{"compound": "TaB₂", "space_group": "P6/mmm, #191", "system": "Pd on the B site", "method": "RPBE on r2SCAN geometries", "remark": "not checked against measurements", "Pd impurity formation energy, referenced to bulk Pd and bulk B [eV]": 1.91}
{"compound": "interstitial H near the interface of Al2O3 on cation-terminated In0.5Ga0.5As(001)", "system": "5.1 Å into the amorphous Al2O3 from interface 1, the upper cation-terminated (001) face of In0.5Ga0.5As against Al2O3, bonded to 1 O at charge +1, bonded to 2 Al at charge -1", "method": "HSE", "remark": "one site in one model", "net spin magnetic moment in charge state +1 [Bohr magnetons]": 0.00, "nearest-neighbor distance of the H atom, to O, charge state +1 [angstrom]": 0.961, "IAO partial charge on H (charge state +1) [e]": 0.38}
{"compound": "Ni3Si", "space_group": "Pm-3m", "system": "Sn on Si's site", "method": "r²SCAN", "QTAIM atomic charge q(Sn) [e]": 0.65, "magnetic moment on the Sn atom [Bohr magnetons]": 0.01, "relaxation volume [Å3]": 8.8, "closest Sn-Ni contact [angstrom]": 2.54}
{"compound": "cubic In₂O₃", "system": "defect pair of Ti on the In site and a vacancy on the O sublattice, In site, CN = 6 (O), d_avg = 2.19 Å, M = 1 μB (q = +2), 0 μB (q = +1), metastable at q = +1", "method": "HSE", "remark": "a lower state was found; one charge is never the lowest (negative U); the pair isn't bound at some charges", "transition level ε(2+/+) measured from the VBM [eV]": 2.53, "transition level ε(2+/+) measured down from the CBM [eV]": 0.08}
{"compound": "reaction Si3H8* → SiH3SiH2* + SiH3* on Si-terminated IrSi(011) (axes b < a < c) precovered with 5.1 F per nm²", "system": "cell cross-section 1.57 nm^2", "method": "r2SCAN+rVV10//rev-vdW-DF2", "remark": "the same calculation in rev-vdW-DF2 missed its lab check on clean surfaces' barriers; a bond is so stretched that an adsorbate may be little more than its pieces; the surface itself rearranges; only an estimate, as no saddle converged; further bonds break past the saddle", "E_a,rev (from separately adsorbed products) [eV]": 3.43}
{"compound": "AlH₃Cl_ads → AlH₃_ads + Cl_ads on aluminum-terminated Ni₂Al₃(10-11)", "method": "harmonic transition-state theory on rev-vdW-DF2", "remark": "this method missed its lab check on barriers", "log10 of the rate constant of the forward reaction in s⁻¹ at 200 °C": 9.7, "log10 of the rate constant of the forward reaction in s⁻¹ at 300 °C": 10.2, "log10 of the rate constant of the forward reaction in s⁻¹ at 400 °C": 10.6, "log10 of the site-normalized backward rate constant in s⁻¹ at unit coverages, 300 °C": 8.1}
{"compound": "amorphous In-Zn oxide (In:Zn = 1:5)", "system": "O atom (bonded to 1 In and 3 Zn; 3.86 Å from the defect) at interstitial H (charge +1; as a hydroxyl; nearest metals Zn at 2.4 Å, Zn at 2.5 Å, Zn at 2.5 Å, Zn at 2.6 Å and Zn at 2.6 Å)", "method": "LAK on r2SCAN geometries", "remark": "such values missed their lab check; a learned potential made the glass; includes a lasting rearrangement of the glass", "¹⁷O quadrupolar coupling constant C_Q [MHz]": -1.89}
{"compound": "Si_Hf defect near the orthorhombic Hf₀.₅Zr₀.₅O₂(100)/amorphous SiO₂ interface", "system": "at a depth of 6.3 Å inside the orthorhombic Hf₀.₅Zr₀.₅O₂, measured from interface 1, with 7 O nearest neighbours", "method": "HSE", "remark": "one site in one model; a metastable level; this method missed its lab check; includes rebonding", "vertical transition level ε_v(-1 → 0) above the orthorhombic Hf₀.₅Zr₀.₅O₂ valence band maximum [eV]": 2.64, "reorganization energy in the final charge state, q = -1 → 0 [eV]": 2.48, "mass-weighted displacement ΔQ between charge states 0 and -1 [amu^½ Å]": 7.3}
{"compound": "formation of [Hf(C₂H₃O₂)₂(OH)₄]²⁻ from [Hf(C₂H₃O₂)(OH)₅]²⁻ and C₂H₄O₂ in aqueous solution with release of H₂O", "system": "ligand, in any protonation state: acetate", "method": "LC-ωPBE-D3(BJ)/SMD//B3LYP-D4 with no outer waters", "remark": "not checked against measurements, and ωB97M-V/SMD's mean absolute error on binding constants is 9.3 log units", "log10 equilibrium constant (25 °C)": 5.6}
{"compound": "ordered Hf₀.₅Zr₀.₅O₂", "space_group": "Pc, #7", "system": "defect pair of Al on the Zr site and Ga on the Hf site, polar orthorhombic phase, Hf and Zr in alternate (001) planes, charge -1, spin 1/2, about C1 symmetry, nucleus: O with 1 Al at 1.98 Å, 1 Zr at 2.02 Å and 1 Hf at 2.10 Å, 2.52 Å from the atom with the most spin", "method": "r2SCAN on HSE06 geometries", "remark": "this charge is never the stable one; in a test radical the isotropic part was over 25% off the all-electron value", "¹⁷O isotropic hyperfine coupling constant [MHz]": -15.9, "¹⁷O anisotropic HFCC A_aniso (A∥ = A_iso + 2A_aniso) [MHz]": -12.7}
{"compound": "RhSi", "space_group": "Pnma, #62", "system": "vacancy-mediated Si self-diffusion, host-atom diffusion, axes chosen so that c > a > b", "method": "r²SCAN", "relaxation volume in the lowest-energy state [Å3]": -4.1, "relaxation volume at the saddle point [Å3]": -2.7}
{"compound": "Hf₀.₅Zr₀.₅O₂/SiO₂ (IL)/Si(001)", "system": "Si atom (bonded to 3 O at 1.62 to 1.66 Å and 1 Si at 2.49 Å; 1.5 Å from the defect's centre; 0.5 Å into the amorphous SiO2 from the SiO2/Hf0.5Zr0.5O2 interface nearest the channel's lower face) at an O vacancy (charge 0; 1.7 Å into the amorphous SiO2 from the SiO2/Hf0.5Zr0.5O2 interface nearest the channel's lower face) in a stack", "method": "r2SCAN ΔSCF on HSE06 geometries", "remark": "atoms' shifts narrowly missed their lab check; one small model of the interface; a final state kept from drawing electrons into an empty level; the frozen core made Si's shifts 12% too large in test molecules; includes this model's interface dipole", "silicon 2p core-electron binding energy relative to its average inside the Si with the defect absent [eV]": 3.05}